compound, space group, case, theory, remark, result
Y-substituted wurtzite AlN (16.7% of all cation sites) with substitution limited to every second c-plane cation layer, -, "Al40Y8N48 periodic cell, no epitaxial constraint, relaxed lattice", PBEsol, the same calculation in HSE06 missed its lab check, calculated band gap (counting any defect levels) 2.97 eV
alpha-quartz SiO2, P3_221, "nearest-neighbor V_O–H_i pair, charge 0, spin 1/2, about C1 symmetry, nucleus: Si with 3 O at 1.62 to 1.64 Å, with the most spin", HSE06, this charge is never the stable one, net spin within the atom's Voronoi cell 0.627 electrons; s-projected spin magnetization within the atom's PAW sphere 0.126 electrons; p-orbital spin population in the atom's PAW sphere 0.165 electrons; d-orbital spin population in the atom's PAW sphere 0.020 electrons
pristine (100) surface of TiN, -, "bis(ethylcyclopentadienyl)ruthenium adsorbed on a full inhibitor layer of thiophene (bound by thiophene → C4H3S* + ½ H2; 3.9 per nm²), supercell area of 1.78 nm²", transition-state theory on r²SCAN+rVV10, not checked against measurements; with estimated vibrations, Arrhenius activation energy of molecular desorption at 250 °C 0.77 eV; log10 of the prefactor of molecular desorption in s⁻¹ at 250 °C 18.2; log10 of the rate coefficient for molecular desorption in s⁻¹ at 150 °C 9.1; log10 of the rate coefficient for molecular desorption in s⁻¹ at 250 °C 10.9; log10 of the rate coefficient for molecular desorption in s⁻¹ at 350 °C 12.0
"AlN (wurtzite), Ca content 16.7% and Hf content 16.7% of cation sites", -, "(0001) film, equibiaxial strain 0%, one SQS realization, cell contents Al32Ca8Hf8N48", LDA, the same calculation in r2SCAN+rVV10 missed its lab check, ion-clamped dielectric constant perpendicular to c 5.37; out-of-plane optical dielectric constant (parallel to c) 5.58